DFT results

Formula & Symmetry & Case & Method & Result \\
\hline
CuZnO$_{2}$ & #156 & - & r²SCAN & cell parameter a 3.192 Å; unit cell dimension c 5.258 Å; crystallographic density D$_{x}$ 5.758 g/cm^3; mean nearest-neighbour (NN) spacing 1.943 Å; minimum first-shell distance around Zn 1.948 Å; maximum first-shell Zn–neighbour separation r$_{max}$ 2.003 Å \\
ZrSnSSe3 & Cm & - & optPBE-vdW & mean density of states in a window of roughly ±0.2 eV centred on E$_{F}$ 0.228 states/eV per atom \\
LaZn2GeSb & P4/nmm & - & PBEsol & mean density of states in a window of roughly ±0.2 eV centred on E$_{F}$ 0.390 states/eV per atom \\
Hf$_{3}$SSe$_{5}$ & #157 & - & r2SCAN+D3(BJ) & ΔH$_{f}$ -1.62 eV atom⁻¹ \\
C$_{2}$H$_{16}$Ga$_{9}$N & #4 & - & r2SCAN+D3(BJ) & Hill-averaged shear modulus G$_{H}$ 3.93 GPa; Young's modulus (Voigt–Reuss–Hill average) 10.11 GPa; Poisson's ratio (Hill) 0.287 \\
MnIrPt6 & I4/mmm & +1.2% biaxial strain in the (001) plane & r²SCAN & mean density of states in a window of roughly ±0.4 eV centred on E$_{F}$ 0.994 states/eV per atom; maximum site-projected spin moment 4.282 μB; energy difference ΔE with respect to the unstrained lattice 4.146 meV/atom; average in-plane stress (tensile positive) 3.539 GPa \\
Fe$_{2}$Co$_{5}$Ni$_{2}$Si & #123 & - & PBEsol & crystallographic density D$_{x}$ 9.117 g/cm^3; mean nearest-neighbour (NN) spacing 2.379 Å; cell parameter a 2.450 Å; unit cell dimension c 16.75 Å; average nearest-neighbor distance at the 12-coordinate Co site 2.423 Å \\
Ta$_{6}$FeBi$_{2}$ & #189 & - & PBEsol+DMFT & highest long-lived on-site d-electron moment in the paramagnetic (PM) phase 0.197 μB; maximum equal-time d-shell moment 1.752 μB; quasiparticle mass renormalization 1.062 \\
SrTe$_{3}$ & #113 & - & LDA & computed E$_{g}$^dir 0.888 eV \\
Pb$_{2}$LaTaO$_{6}$ & #12 & - & MACE-MPA-0 (machine-learned potential) & bulk modulus K 105 GPa \\
Ir3Ni2Cu & P3m1 & - & r²SCAN & mean density of states in a window of roughly ±0.2 eV centred on E$_{F}$ 1.258 states/eV per atom \\
Rb2MgMnF6 & Fm-3m & spins ferromagnetic & r²SCAN & ΔH$_{f}$ -3.31 eV atom⁻¹ \\
WRu$_{2}$Co & #25 & - & LDA & mean density of states in a window of roughly ±0.2 eV centred on E$_{F}$ 0.842 states/eV per atom \\
Pd15AgSn4 & P4/mmm & - & PBEsol & ΔH$_{f}$ -0.43 eV atom⁻¹ \\
Ni$_{2}$CuAl & #123 & - & PET-OMat-S (machine-learned potential) & mean atomic volume 11.5 Å^3/atom \\
InCuGeS$_{3}$ & #40 & on the lattice of InCuSnS3 & r²SCAN & computed E$_{g}$^dir 1.085 eV \\